Ge(100)-(2×1), with one OH and one H on each dimer, and every OH on the same side of the row, Cl atom (bonded to Mo; one of 2 alike) of intact adsorbed MoO2Cl2, coverage 0.78 per nm²
functional: r2SCAN+rVV10
length of the Cl–Mo bond: 2.33 Å
height relative to the topmost heavy atom of the surface before adsorption: 1.9 Å

adsorbed SiH3N(CH3)2 → adsorbed SiH2N(CH3)2 + adsorbed H on Ni/Si-terminated NiSi(111) bearing 0.6 iPr-dad ligands per nm², 1.54 nm² cell, iPr-dad: 1,4-diisopropyl-1,4-diazabutadiene
functional: harmonic transition-state theory on rev-vdW-DF2
remark: this method missed its lab check on clean surfaces' barriers; an adsorbed state may be short-lived; may be too fast, as any rise to the separated fragments isn't counted
lg(k_fwd/s⁻¹) at 200 °C: 12.7
lg(k_fwd/s⁻¹) at 300 °C: 12.8
lg(k_fwd/s⁻¹) at 400 °C: 12.8

Ga-on-Si substitution near the Si3N4/polar Al0.25Ga0.75N interfaces, 1.7 Å into the amorphous Si3N4 from interface 1, the metal face, (0001), of Al0.25Ga0.75N against Si3N4, at a site bonded to 4 N
functional: HSE
remark: one site in one model
total spin moment in charge state 0: 1 Bohr magnetons
shortest bond length of the Ga atom, to N, charge state 0: 1.875 Å
IAO charge on the gallium atom (q = 0): 0.89 e
maximum on-site spin moment from Hirshfeld partitioning, on N, charge state 0: 0.61 Bohr magnetons

α-cristobalite SiO2(101) surface with 2.4 OSi(CH3)3 and 2.4 OH groups per nm², C atom (in a molecule with no bond to the surface; bonded to 2 H and 2 C; one of 2 alike) of intact adsorbed butanal, coverage 0.61 per nm²
functional: HSE06 ΔSCF on r2SCAN+rVV10 geometries
remark: its lab check passed, but had no case like this; one of several forms of this termination; at best metastable, as a reacted form is lower
C 1s core ionization energy (relative to the vacuum level of the surface with no adsorbate, calibrated using one experimental peak): 290.13 eV